Simulation summary

According to ωB97X-D3(BJ), the gas-phase oxidative addition RhCp(CO) + HCl → RhHCpCl(CO) has a Hirshfeld atomic charge on rhodium in reactant 1 of 0.22 e, an internuclear distance of the reacting Cl–H bond in the second reactant of 1.28 Å, a Mayer bond order (MBO) of the reactive Cl–H bond in the second reactant of 0.99 and a q(Cl) (Hirshfeld, second reactant) of -0.13 e.
At the ωB97X-D3(BJ) level, the product-side complex in the gas-phase protolytic ligand exchange Co(CH2CHCH2)(CO)3 + HCl → CoCl(CO)3 + CH3CHCH2 (spin singlet) shows a r(Co–C) of the scissile bond of 2.11 Å, a Mayer bond index of the Co-C bond that the reaction cleaves of 1.08, a r(H–Cl) of the scissile bond of 4.67 Å, a Mayer bond index of the H-Cl bond that the reaction cleaves of 0.00, a Co-Cl internuclear distance for the bond formed in going from reactants to products of 2.26 Å and a cobalt-chlorine bond order from Mayer analysis for the bond that the reaction forms of 0.90.
At the r2SCAN+rVV10 level, rutile-type TiO2 with 1 Hf substituted for Ti per 8 formula units ((101) epi layer, fully strained to RuO2, sp. gr. P-1) (remark: not checked against measurements; for one orientation of the dopants) shows a calculated band gap Eg of 2.35 eV.
According to PBE0-D3(BJ), the gas-phase reaction Pt(dmamp)2 → Pt(dmamp) + dmamp (dmamp: 1-dimethylamino-2-methyl-2-propoxo) has a length of the Pt-O bond to the dissociating ligand before dissociation of 2.000 Å, a length of the Pt-N bond to the dissociating ligand before dissociation of 2.045 Å, a total Wiberg-Mayer bond order to the dissociating ligand of 0.91, a Bader charge of the leaving ligand in the reactant of -0.39 e and an unrelaxed electronic dissociation energy of 567 kJ mol⁻¹.